Calculations on substitutional sulfur on the oxygen site in CaO₄Sc₂ in I4₁/amd (1 in 16) with HSE06 hybrid DFT yield a theoretical largest gap near EF of 4.580 eV and a theoretical HOMO-LUMO energy gap ΔEHL of 4.580 eV.
Calculations on a neutral indium vacancy (site 3 of 5) in As₂In₅NP₂ in Cm (30-atom cell) with r2SCANh yield a theoretical largest gap near EF of 0.258 eV and a theoretical HOMO-LUMO energy gap ΔEHL of 0.000 eV.
With DSH, we obtain for Mo substituting for Si (site 2 of 2) in kyanite (Al2SiO5) in P-1 (1 in 4) a theoretical largest gap near EF of 5.696 eV, a theoretical HOMO-LUMO energy gap ΔEHL of 5.696 eV, a net spin magnetic moment per cell of 2 μB and a largest atomic spin magnetic moment of 1.156 μB. Experimentally, undoped Al2SiO5 (kyanite, P-1) has a band gap of 9.4 eV (300 K, normal-incidence specular reflectance).
Calculations on HfPt₄Sb₄Zr₂ in Fmm2 with MS-B86bl yield a theoretical largest gap near EF of 0.883 eV and a theoretical HOMO-LUMO energy gap ΔEHL of 0.883 eV.